{"compound": "Ba8AgP5", "space_group": "I-4", "system": "temperature: 300", "method": "r²SCAN+rVV10", "phonon thermal conductivity κ_ph in the direction where it is highest, from the Boltzmann equation with r2SCAN at room temperature [W/m·K]": 1.15, "directionally averaged lattice thermal conductivity κ_l at room temperature for a monoisotopic composition (Peierls–Boltzmann equation, r2SCAN) [W/m·K]": 1.12, "τ_4ph⁻¹/τ_tot⁻¹ for heat-carrying modes (r2SCAN-BTE, T = 300 K) [%]": 8.0, "κ-weighted median phonon MFP (r2SCAN, BTE, 300 K) [nm]": 29.4, "BTE-calculated LTC along the a axis at room temperature using r2SCAN [W/m·K]": 1.10, "κ_lat,b (300 K, BTE, r2SCAN) [W/m·K]": 1.10}
{"compound": "monoclinic Ag2 Ge1 Mg1 Te4", "space_group": "Pc, no. 7", "method": "r²SCAN+rVV10", "phonon thermal conductivity κ_ph in the direction where it is highest, from the Boltzmann equation with r2SCAN at room temperature [W/m·K]": 0.72}
{"compound": "Cs3VTe4", "space_group": "Cmc21", "method": "r²SCAN+rVV10", "phonon thermal conductivity κ_ph in the direction where it is highest, from the Boltzmann equation with r2SCAN at room temperature [W/m·K]": 0.24}
{"compound": "CaZr(BO3)2", "space_group": "R-3", "method": "r2SCAN", "phonon thermal conductivity κ_ph in the direction where it is highest, from the Boltzmann equation with r2SCAN at room temperature [W/m·K]": 7.92, "lattice heat conductivity over linear thermal expansivity (λ_lat/α) at room temperature with the r2SCAN functional [MW/m]": 1.20}
{"compound": "Be4GeTe5", "space_group": "P3m1", "system": "temperature: 300", "method": "r²SCAN+rVV10", "phonon thermal conductivity κ_ph in the direction where it is highest, from the Boltzmann equation with r2SCAN at room temperature [W/m·K]": 12.60, "directionally averaged lattice thermal conductivity κ_l at room temperature for a monoisotopic composition (Peierls–Boltzmann equation, r2SCAN) [W/m·K]": 11.16, "τ_4ph⁻¹/τ_tot⁻¹ for heat-carrying modes (r2SCAN-BTE, T = 300 K) [%]": 14.3, "κ-weighted median phonon MFP (r2SCAN, BTE, 300 K) [nm]": 41.5, "BTE-calculated LTC along the a axis at room temperature using r2SCAN [W/m·K]": 12.60, "κ_lat,b (300 K, BTE, r2SCAN) [W/m·K]": 12.60}
{"compound": "monoclinic Cs1 In1 Te3 Zn1", "space_group": "C2/c, no. 15", "system": "temperature: 300", "method": "r²SCAN+rVV10", "phonon thermal conductivity κ_ph in the direction where it is highest, from the Boltzmann equation with r2SCAN at room temperature [W/m·K]": 0.42, "directionally averaged lattice thermal conductivity κ_l at room temperature for a monoisotopic composition (Peierls–Boltzmann equation, r2SCAN) [W/m·K]": 0.37, "τ_4ph⁻¹/τ_tot⁻¹ for heat-carrying modes (r2SCAN-BTE, T = 300 K) [%]": 24.3, "κ-weighted median phonon MFP (r2SCAN, BTE, 300 K) [nm]": 3.6, "BTE-calculated LTC along the a axis at room temperature using r2SCAN [W/m·K]": 0.41, "κ_lat,b (300 K, BTE, r2SCAN) [W/m·K]": 0.42}
{"compound": "rhombohedral Al1 Cd1 Sb1 Se1", "space_group": "R3m, no. 160", "system": "temperature: 300", "method": "r²SCAN+rVV10", "phonon thermal conductivity κ_ph in the direction where it is highest, from the Boltzmann equation with r2SCAN at room temperature [W/m·K]": 9.32, "directionally averaged lattice thermal conductivity κ_l at room temperature for a monoisotopic composition (Peierls–Boltzmann equation, r2SCAN) [W/m·K]": 8.89, "τ_4ph⁻¹/τ_tot⁻¹ for heat-carrying modes (r2SCAN-BTE, T = 300 K) [%]": 19.6, "κ-weighted median phonon MFP (r2SCAN, BTE, 300 K) [nm]": 68.5, "BTE-calculated LTC along the a axis at room temperature using r2SCAN [W/m·K]": 9.32, "κ_lat,b (300 K, BTE, r2SCAN) [W/m·K]": 9.32}
{"compound": "monoclinic Cs1 Cu2 Nb1 Te4", "space_group": "C2, no. 5", "system": "temperature: 300", "method": "r²SCAN+rVV10", "phonon thermal conductivity κ_ph in the direction where it is highest, from the Boltzmann equation with r2SCAN at room temperature [W/m·K]": 0.99, "directionally averaged lattice thermal conductivity κ_l at room temperature for a monoisotopic composition (Peierls–Boltzmann equation, r2SCAN) [W/m·K]": 0.64, "τ_4ph⁻¹/τ_tot⁻¹ for heat-carrying modes (r2SCAN-BTE, T = 300 K) [%]": 15.6, "κ-weighted median phonon MFP (r2SCAN, BTE, 300 K) [nm]": 14.7, "BTE-calculated LTC along the a axis at room temperature using r2SCAN [W/m·K]": 0.33, "κ_lat,b (300 K, BTE, r2SCAN) [W/m·K]": 0.99}
{"compound": "YIn2Ga3O9", "space_group": "P63cm", "system": "temperature: 300", "method": "r2SCAN", "phonon thermal conductivity κ_ph in the direction where it is highest, from the Boltzmann equation with r2SCAN at room temperature [W/m·K]": 14.72, "directionally averaged lattice thermal conductivity κ_l at room temperature for a monoisotopic composition (Peierls–Boltzmann equation, r2SCAN) [W/m·K]": 13.37, "τ_4ph⁻¹/τ_tot⁻¹ for heat-carrying modes (r2SCAN-BTE, T = 300 K) [%]": 6.1, "κ-weighted median phonon MFP (r2SCAN, BTE, 300 K) [nm]": 81.1, "BTE-calculated LTC along the a axis at room temperature using r2SCAN [W/m·K]": 12.58, "κ_lat,b (300 K, BTE, r2SCAN) [W/m·K]": 12.58}
{"compound": "rhombohedral ordered CdTe0.8S0.2", "space_group": "R3m, no. 160", "method": "r²SCAN+rVV10", "phonon thermal conductivity κ_ph in the direction where it is highest, from the Boltzmann equation with r2SCAN at room temperature [W/m·K]": 3.23}
{"compound": "wurtzite-derived MgGeN2", "method": "r2SCAN", "phonon thermal conductivity κ_ph in the direction where it is highest, from the Boltzmann equation with r2SCAN at room temperature [W/m·K]": 67.57}
{"compound": "trigonal C1 Mg2 N4 Sn1", "space_group": "P-3m1, no. 164", "system": "temperature: 300", "method": "r2SCAN", "phonon thermal conductivity κ_ph in the direction where it is highest, from the Boltzmann equation with r2SCAN at room temperature [W/m·K]": 14.64, "directionally averaged lattice thermal conductivity κ_l at room temperature for a monoisotopic composition (Peierls–Boltzmann equation, r2SCAN) [W/m·K]": 12.86, "τ_4ph⁻¹/τ_tot⁻¹ for heat-carrying modes (r2SCAN-BTE, T = 300 K) [%]": 11.9, "κ-weighted median phonon MFP (r2SCAN, BTE, 300 K) [nm]": 18.1, "BTE-calculated LTC along the a axis at room temperature using r2SCAN [W/m·K]": 14.64, "κ_lat,b (300 K, BTE, r2SCAN) [W/m·K]": 14.64}
{"compound": "monoclinic Mo1 N3 Y1", "space_group": "C2/c, no. 15", "method": "r2SCAN", "phonon thermal conductivity κ_ph in the direction where it is highest, from the Boltzmann equation with r2SCAN at room temperature [W/m·K]": 8.63}
{"compound": "orthorhombic Mg1 Ni3 O6", "space_group": "Cmmm, no. 65", "system": "temperature: 300", "method": "r2SCAN", "phonon thermal conductivity κ_ph in the direction where it is highest, from the Boltzmann equation with r2SCAN at room temperature [W/m·K]": 40.74, "directionally averaged lattice thermal conductivity κ_l at room temperature for a monoisotopic composition (Peierls–Boltzmann equation, r2SCAN) [W/m·K]": 35.34, "τ_4ph⁻¹/τ_tot⁻¹ for heat-carrying modes (r2SCAN-BTE, T = 300 K) [%]": 8.4, "κ-weighted median phonon MFP (r2SCAN, BTE, 300 K) [nm]": 98.5, "BTE-calculated LTC along the a axis at room temperature using r2SCAN [W/m·K]": 35.13, "κ_lat,b (300 K, BTE, r2SCAN) [W/m·K]": 25.86}
{"compound": "cubic ordered Mg0.25Zn0.75S", "space_group": "P-43m, no. 215", "system": "temperature: 300", "method": "r2SCAN", "phonon thermal conductivity κ_ph in the direction where it is highest, from the Boltzmann equation with r2SCAN at room temperature [W/m·K]": 18.67, "directionally averaged lattice thermal conductivity κ_l at room temperature for a monoisotopic composition (Peierls–Boltzmann equation, r2SCAN) [W/m·K]": 19.37, "τ_4ph⁻¹/τ_tot⁻¹ for heat-carrying modes (r2SCAN-BTE, T = 300 K) [%]": 11.2, "κ-weighted median phonon MFP (r2SCAN, BTE, 300 K) [nm]": 266.6, "BTE-calculated LTC along the a axis at room temperature using r2SCAN [W/m·K]": 18.67, "κ_lat,b (300 K, BTE, r2SCAN) [W/m·K]": 18.67}
{"compound": "RbGaSi7P2", "space_group": "P21/c", "method": "r2SCAN", "phonon thermal conductivity κ_ph in the direction where it is highest, from the Boltzmann equation with r2SCAN at room temperature [W/m·K]": 8.64}
{"compound": "rhombohedral Ga4 Hg1 P4 Se1", "space_group": "R3m, no. 160", "method": "r2SCAN", "phonon thermal conductivity κ_ph in the direction where it is highest, from the Boltzmann equation with r2SCAN at room temperature [W/m·K]": 5.92, "directionally averaged lattice thermal conductivity κ_l at room temperature for a monoisotopic composition (Peierls–Boltzmann equation, r2SCAN) [W/m·K]": 4.50, "τ_4ph⁻¹/τ_tot⁻¹ for heat-carrying modes (r2SCAN-BTE, T = 300 K) [%]": 20.0, "κ-weighted median phonon MFP (r2SCAN, BTE, 300 K) [nm]": 23.6, "BTE-calculated LTC along the a axis at room temperature using r2SCAN [W/m·K]": 5.92, "κ_lat,b (300 K, BTE, r2SCAN) [W/m·K]": 5.92}
{"compound": "rhombohedral Al6 O12 Te1", "space_group": "R-3, no. 148", "system": "temperature: 300", "method": "r2SCAN", "phonon thermal conductivity κ_ph in the direction where it is highest, from the Boltzmann equation with r2SCAN at room temperature [W/m·K]": 23.58, "directionally averaged lattice thermal conductivity κ_l at room temperature for a monoisotopic composition (Peierls–Boltzmann equation, r2SCAN) [W/m·K]": 22.14, "τ_4ph⁻¹/τ_tot⁻¹ for heat-carrying modes (r2SCAN-BTE, T = 300 K) [%]": 1.8, "κ-weighted median phonon MFP (r2SCAN, BTE, 300 K) [nm]": 70.8, "BTE-calculated LTC along the a axis at room temperature using r2SCAN [W/m·K]": 21.01, "κ_lat,b (300 K, BTE, r2SCAN) [W/m·K]": 21.01}
{"compound": "orthorhombic Br1 Lu3 O4", "space_group": "Cmcm, no. 63", "system": "temperature: 300", "method": "r2SCAN", "phonon thermal conductivity κ_ph in the direction where it is highest, from the Boltzmann equation with r2SCAN at room temperature [W/m·K]": 8.29, "directionally averaged lattice thermal conductivity κ_l at room temperature for a monoisotopic composition (Peierls–Boltzmann equation, r2SCAN) [W/m·K]": 6.94, "τ_4ph⁻¹/τ_tot⁻¹ for heat-carrying modes (r2SCAN-BTE, T = 300 K) [%]": 10.3, "κ-weighted median phonon MFP (r2SCAN, BTE, 300 K) [nm]": 21.1, "BTE-calculated LTC along the a axis at room temperature using r2SCAN [W/m·K]": 8.29, "κ_lat,b (300 K, BTE, r2SCAN) [W/m·K]": 4.97}
{"compound": "Y2TeS2", "space_group": "Immm", "system": "temperature: 300", "method": "r²SCAN+rVV10", "phonon thermal conductivity κ_ph in the direction where it is highest, from the Boltzmann equation with r2SCAN at room temperature [W/m·K]": 5.57, "directionally averaged lattice thermal conductivity κ_l at room temperature for a monoisotopic composition (Peierls–Boltzmann equation, r2SCAN) [W/m·K]": 4.84, "four-phonon contribution to the total scattering rate of heat-carrying phonons at room temperature (dispersion-corrected r2SCAN) [%]": 25, "κ-weighted median phonon MFP (r2SCAN, BTE, 300 K) [nm]": 22.6, "BTE-calculated LTC along the a axis at room temperature using r2SCAN [W/m·K]": 5.33, "κ_lat,b (300 K, BTE, r2SCAN) [W/m·K]": 5.57}
{"compound": "rhombohedral Be1 Mg2 N2", "space_group": "R-3m, no. 166", "system": "temperature: 300, grain: 20", "method": "r2SCAN", "phonon thermal conductivity κ_ph in the direction where it is highest, from the Boltzmann equation with r2SCAN at room temperature [W/m·K]": 41.29, "directionally averaged lattice thermal conductivity κ_l at room temperature for a monoisotopic composition (Peierls–Boltzmann equation, r2SCAN) [W/m·K]": 41.04, "τ_4ph⁻¹/τ_tot⁻¹ for heat-carrying modes (r2SCAN-BTE, T = 300 K) [%]": 4.1, "κ-weighted median phonon MFP (r2SCAN, BTE, 300 K) [nm]": 58.5, "BTE-calculated LTC along the a axis at room temperature using r2SCAN [W/m·K]": 41.29, "κ_lat,b (300 K, BTE, r2SCAN) [W/m·K]": 41.29}
{"compound": "ilmenite-type MgGeO3", "space_group": "R-3", "system": "temperature: 300", "method": "r2SCAN", "phonon thermal conductivity κ_ph in the direction where it is highest, from the Boltzmann equation with r2SCAN at room temperature [W/m·K]": 18.12, "directionally averaged lattice thermal conductivity κ_l at room temperature for a monoisotopic composition (Peierls–Boltzmann equation, r2SCAN) [W/m·K]": 17.45, "τ_4ph⁻¹/τ_tot⁻¹ for heat-carrying modes (r2SCAN-BTE, T = 300 K) [%]": 2.8, "κ-weighted median phonon MFP (r2SCAN, BTE, 300 K) [nm]": 66.7, "BTE-calculated LTC along the a axis at room temperature using r2SCAN [W/m·K]": 18.12, "κ_lat,b (300 K, BTE, r2SCAN) [W/m·K]": 18.12}
{"compound": "trigonal As2 Mg1 O6", "space_group": "P-31m, no. 162", "system": "temperature: 300", "method": "r2SCAN", "phonon thermal conductivity κ_ph in the direction where it is highest, from the Boltzmann equation with r2SCAN at room temperature [W/m·K]": 24.79, "directionally averaged lattice thermal conductivity κ_l at room temperature for a monoisotopic composition (Peierls–Boltzmann equation, r2SCAN) [W/m·K]": 19.82, "τ_4ph⁻¹/τ_tot⁻¹ for heat-carrying modes (r2SCAN-BTE, T = 300 K) [%]": 4.0, "κ-weighted median phonon MFP (r2SCAN, BTE, 300 K) [nm]": 44.6, "BTE-calculated LTC along the a axis at room temperature using r2SCAN [W/m·K]": 24.79, "κ_lat,b (300 K, BTE, r2SCAN) [W/m·K]": 24.79}
{"compound": "La2Sn2O7 pyrochlore", "method": "r2SCAN", "phonon thermal conductivity κ_ph in the direction where it is highest, from the Boltzmann equation with r2SCAN at room temperature [W/m·K]": 7.41}